According to r2SCAN+rVV10, triclinic C16H14FeN2O4S in No. 2 has a distance between the nearest hydrogen and carbon atoms of 1.08 Å, a distance between the nearest hydrogen and oxygen atoms of 1.08 Å, a distance between the nearest carbon and oxygen atoms of 1.15 Å, a distance between the nearest nitrogen and carbon atoms of 1.34 Å, a distance between the nearest carbon and sulfur atoms of 1.75 Å and a distance between the nearest iron and carbon atoms of 1.75 Å. At the HSE06 level, monoclinic Ag2PdF7 in No. 15 shows a max abs(m) in Ag atomic spheres of 0.29 μB and a max abs(m) in F atomic spheres of 0.21 μB. At the r2SCAN level, tetragonal Pd6AuBi in No. 123 shows an interband part of Im ε(ω) at a photon energy of 0.5 eV of 72, an interband part of Im ε(ω) at a photon energy of 0.75 eV of 68, an interband part of Im ε(ω) at a photon energy of 1 eV of 52, an interband part of Im ε(ω) at a photon energy of 1.25 eV of 39, an interband part of Im ε(ω) at a photon energy of 1.5 eV of 31 and an interband part of Im ε(ω) at a photon energy of 2 eV of 22. According to r2SCAN, orthorhombic CuMgO2 in No. 67 has a total magnetic moment per atom of 0.0 Bohr magnetons per atom. According to r2SCAN+rVV10, monoclinic C10H18N2O7 in No. 7 has an atomic volume of 8 A^3/atom. According to r2SCAN, orthorhombic SrAgSi2 in No. 63 has a bare intraband plasma frequency ħω_p of 3.99 eV, a lowest principal unscreened plasma frequency of 3.05 eV, a lowest bulk plasmon energy of 13.68 eV, a solar absorptance α_s (opaque) of 48 %, a luminous transmittance of a 10 nm thick film of 37 % and a width of the photon-energy range with hyperbolic dispersion of 0.00 eV. At the r2SCAN level, tetragonal VFeCo in No. 107 shows a μ_0M_s of 0.94 T and a spin polarization P at the Fermi energy of -47 %. At the r2SCAN+rVV10 level, triclinic C14H24Cu2O22 in No. 2 shows a hole effective mass along the c axis of 6.0 m_0 and a hole effective mass at 6° from the a* axis of 41 m_0. At the r2SCAN level, CuGaHfSe3 in Cmcm shows an electron effective mass of 0.53 m_0. At the r2SCAN+U level, trigonal Ac3Al2MoO9 in No. 164 shows an average net Bader charge per Al atom of 2.59 e, an average net Bader charge per Ac atom of 2.27 e, an average net Bader charge per Mo atom of 1.91 e and an average net Bader charge per O atom of -1.54 e. According to r2SCAN, CrRh6Ir2 in C2/m has a DOS at the Fermi level of 1.07 per eV per atom. At the r2SCAN shifted to the HSE06 gap level, Ca3Al2P4 in Pnnm shows a static refractive index n(0) of 2.75, a high-frequency dielectric constant of 7.56, a refractive index n (λ = 589 nm) of 3.08, a Δn (long-wavelength limit) of 0.061, a birefringence at a wavelength of 589 nm of 0.144 and a direct-transition absorption onset at α = 1 × 10⁴ cm⁻¹ of 2.15 eV. According to r2SCAN, monoclinic LaEr3S6 in No. 11 has a single-crystal elastic constant C46 of -1.3 GPa. At the r2SCAN level, orthorhombic RbLiTiO3 in No. 63 shows a hole effective mass along the c axis of 0.95 m_0, a m_h* (∥ a) of 5.9 m_0 and a hole effective mass along the b axis of 6.0 m_0. At the r2SCAN level, tetragonal Fe2RhPd in No. 123 shows a DOS at the Fermi level of 0.52 per eV per atom. According to r2SCAN, orthorhombic Al2TiO5 in No. 36 has a number of electrons in occupied 3p states per Al atom of 0.6, a normalized first moment of the occupied Al 3p projected density of states about the VBM of -3.50 eV, a number of electrons in occupied 3d states per Ti atom of 1.9, a normalized first moment of the occupied Ti 3d projected density of states about the VBM of -3.01 eV, a number of electrons in occupied 2p states per O atom of 5.1 and a normalized first moment of the occupied O 2p projected density of states about the VBM of -2.27 eV. According to r2SCAN, ScRh3Sb2 in C2/m has a Drude plasma frequency of 1.99 eV, a r.m.s. Fermi speed of 2.46 ×10⁵ m/s, a ρ_0 × λ of 34.9 ×10⁻¹⁶ Ω m², a minimum unscreened plasma frequency of 1.40 eV, a largest principal plasma frequency of 2.68 eV and a ρ_0λ along the best axis of 19.7 ×10⁻¹⁶ Ω m². At the r2SCAN+rVV10 level, hexagonal Zr3Te4 in No. 176 shows a number of electrons in occupied 4d states per Zr atom of 3.2, a mean energy of the filled zirconium 4d states measured from the Fermi level of -2.55 eV, a number of electrons in occupied 5s states per Te atom of 1.7, a mean energy of the filled tellurium 5s states measured from the Fermi level of -11.91 eV, a number of electrons in occupied 5p states per Te atom of 4.3 and a mean energy of the filled tellurium 5p states measured from the Fermi level of -3.60 eV. According to r2SCAN+U, orthorhombic Ag2GaCrF8 in No. 65 has a mean atomic spin moment of chromium including its induced spin density of 3 μB. At the r2SCAN+rVV10 level, monoclinic Tl2Sc2ZrSe6 in No. 12 shows a principal EFG component V_zz at the Tl site of -8.30 ×10²¹ V/m², an asymmetry parameter η of the Tl EFG tensor of 0.04, a principal EFG component V_zz at the Sc site of -0.41 ×10²¹ V/m², an asymmetry parameter η of the Sc EFG tensor of 0.36, a Sc quadrupolar coupling magnitude of 2.16 MHz and a position of the highest-frequency peak in the scandium NQR spectrum of 0.456 MHz. According to r2SCAN, orthorhombic Sc5Hf5Ge6 in No. 38 has a ρλ figure of merit along the worst transport axis of 42.8 ×10⁻¹⁶ Ω m². According to r2SCAN, monoclinic Ag2Au3Ga2 in No. 12 has an Ag-4d N(E_F) per eV per Ag atom of 0.056, an Au-5d N(E_F) per eV per Au atom of 0.082, a Ga-4s N(E_F) per eV per Ga atom of 0.11 and a Ga-4p N(E_F) per eV per Ga atom of 0.40. At the r2SCAN level, orthorhombic Nb2Rh3Pt in No. 65 shows a mean imaginary dielectric constant ε₂ due to interband transitions at wavelengths of 800 to 2500 nm of 45. According to r2SCAN, orthorhombic Pd4CuAl in No. 65 has a mean imaginary dielectric constant ε₂ due to interband transitions at wavelengths of 800 to 2500 nm of 29.